Simulation summary

When a neutral Al vacancy (14-fold site) in Ru2IrNiAl4 in R-3m (32-atom cell) is calculated with DFT (PBEsol), the density of states within about 0.4 eV of the Fermi energy is 0.368 states/eV per atom.